r2SCAN+rVV10 gives a free-standing (100) film of 6 cation layers cut from monoclinic (P21/c) ZrO2 (with 2 H2O taken up on each face per 28 Å² cell) (remark: not checked against measurements) a relative change in interlayer spacing from the bulk value for cation layers 1 and 2 (layer 1 at the surface, mean of the two faces) of 0.3 %, a relative change in interlayer spacing from the bulk value for cation layers 2 and 3 (layer 1 at the surface, mean of the two faces) of 0.0 % and a relative change in interlayer spacing from the bulk value for cation layers 3 and 4 (layer 1 at the surface, mean of the two faces) of -0.1 %. r2SCAN+rVV10 gives a Pca2_1 HfO2 (010) slab in vacuum (2 cation layers) (polar axis along c, in-plane lattice parameters relaxed, areas refer to the as-cut cell, clean surfaces) (remark: this method missed its lab check; the film left that phase as it relaxed, and what it became depends on the search) a relative change in interlayer spacing from the bulk value for cation layers 1 and 2 (layer 1 at the surface, mean of the two faces) of -10.1 %. r2SCAN+rVV10 predicts that a Pca2_1 Hf0.5Zr0.5O2 (111) slab in vacuum (5 cation layers) (1×2 slab, polar along c, layer-by-layer Hf/Zr ordering, each 91 Å² cell carrying 1 added OH⁻ on its positive face and as many H⁺ on its negative face) (remark: not checked against measurements) has an interlayer relaxation between cation layers 1 and 2 relative to the bulk (numbered from the positive polar surface) of 0.5 %, an interlayer relaxation between cation layers 2 and 3 relative to the bulk (numbered from the positive polar surface) of 0.1 %, an interlayer relaxation between cation layers 3 and 4 relative to the bulk (numbered from the positive polar surface) of 0.2 % and an interlayer relaxation between cation layers 4 and 5 relative to the bulk (numbered from the positive polar surface) of -0.2 %. r2SCAN+rVV10 predicts that a freestanding (210) film of orthorhombic TiO2 (brookite, space group Pbca) with a thickness of 3 cation layers (indices in the a, b, c = 9.2, 5.4, 5.1 Å setting, adsorbate-free) (remark: this method missed its lab check) has a relative change in interlayer spacing from the bulk value for cation layers 1 and 2 (layer 1 at the surface, mean of the two faces) of -0.4 %.